Calculations on TaNCl2 [C2/m] with r2SCAN+rVV10 yield a formation energy of -1.5 eV/atom.

With DFT (r2SCAN), we obtain for EuAl4 [I4/mmm] a formation energy of -0.3 eV/atom.

Calculations on Ta3Au2C2 [R-3m] with DFT (r2SCAN) yield a formation energy of -0.5 eV/atom.

With DFT (r2SCAN), we obtain for TbNi2Si2 [P4/nmm] a formation energy of -0.9 eV/atom.

With hybrid DFT (HSE06), we obtain for tetragonal silicon carbide [P4_2/mnm] a formation energy of -0.2 eV/atom. Experimentally, SiC (3C, F-43m) has a formation enthalpy of -62.7 kJ/mol (298 K).

With DFT (r2SCAN), we obtain for CaRhO3 [Pnma] a formation energy of -1.9 eV/atom.

Calculations on rhombohedral Be7Al2C2N4 [R-3c] with DFT (r2SCAN) yield a formation energy of -0.9 eV/atom.

Calculations on LiNiSn [F-43m] with DFT (r2SCAN) yield a formation energy of -0.1 eV/atom.